| crystal | symmetry | functional | remark | E_mix (ref. Li₂IrBr₆ and Li₂IrI₆, both P3̄1m) [meV per atom] |
|---|---|---|---|---|
| Li₂IrI₅Br | Cm, monoclinic | PBEsol+SOC | doubtful: it includes the strain energy of another functional's geometry | 1.128 |